Simulation summary

According to GGA-PBEsol, YbAu<sub>2</sub> (P6/mmm) has a bulk modulus of 79 GPa. According to GGA-PBEsol, In4AlP3Bi2 (I-4m2) has a bulk modulus of 53 GPa. At the rVV10 level, ZrSnPtSe<sub>6</sub> (P3m1) (+3% biaxial strain in the (0001) plane) shows a density of states within about 0.2 eV of the Fermi level of 0.183 states/eV per atom, an energy relative to the unstrained cell of 16.44 meV/atom and a mean in-plane stress, positive in tension of 3.394 GPa. According to GGA-PBEsol, EuZnSbF (P4/nmm) (+2.25% shear strain between [001] and [100]) has a density of states within about 0.2 eV of the Fermi level of 2.172 states/eV per atom, a spin polarisation near the Fermi level of 98.67 %, a largest spin moment on one atom of 6.614 μB, an energy relative to the unstrained cell of 0.597 meV/atom and a shear stress of 0.451 GPa. According to GGA-PBEsol, HgPbSe (P3m1) (on the lattice of HgSnSe) has an elastic constant C13 of 41.07 GPa, an elastic constant C33 of 55.16 GPa, an elastic constant C44 of 29.60 GPa, a Poisson's ratio (Hill average) of 0.334, a longitudinal speed of sound in a polycrystal of 2.506 km/s and a transverse speed of sound in a polycrystal of 1.250 km/s. At the GGA-PBEsol level, Ag<sub>2</sub>SiSSe<sub>2</sub> (Cmc2<sub>1</sub>) shows a theoretical band gap of 0.61 eV. At the MACE-MPA-0 (machine-learned potential) level, TaO<sub>2</sub> (tantalum dioxide) (I4<sub>1</sub>/a) shows a highest zone-centre vibration of the computed cell of 668.6 cm⁻¹. At the r²SCAN level, KAlO<sub>2</sub> (potassium aluminate) (Pbca) (-1.6% biaxial strain in the (001) plane) shows a longest distance from O to its first shell of neighbours of 1.759 Å and a strain normal to the (001) plane of 1.443 %. At the GGA-PBEsol level, CaAuCd<sub>3</sub> (I4mm) shows a density of states within about 0.2 eV of the Fermi level of 0.471 states/eV per atom. According to MACE-MPA-0 (machine-learned potential), ordered IrNiGe<sub>0.5</sub>Si<sub>0.5</sub> (P4mm) has an elastic constant C44 of 32.57 GPa, a Poisson's ratio (Hill average) of 0.395, a longitudinal speed of sound in a polycrystal of 4.716 km/s, a transverse speed of sound in a polycrystal of 1.965 km/s and an elastic Debye temperature of 282.8 K. According to LDA, WFe2Ni (P4/mmm) (+1.6% biaxial strain in the (001) plane) has a magnetic moment of 0.00 μB per atom. At the HSE06 level, ordered Fe<sub>2</sub>CoSn<sub>0.25</sub>Ge<sub>0.75</sub> (P-43m) shows a volume of 12.8 Å³ per atom. According to HISS, Sc8Pt4Cu2ZnCd (P2/m) (-0.8% biaxial strain in the (001) plane) has a theoretical band gap of 0.00 eV. According to MACE-MPA-0 (machine-learned potential), WPdSi (Pnma) (remark: doubtful: it relaxed to a cell whose proportions differ from the given one's by over 8%; without LO-TO splitting) has a highest zone-center phonon of 378 cm⁻¹. According to HSE06, Li<sub>3</sub>CuCl<sub>6</sub> (R3) has a theoretical band gap of 1.48 eV. At the r²SCAN level, RbLaNiO<sub>3</sub> (C2/m) shows a largest spin moment on one atom of 0.020 μB.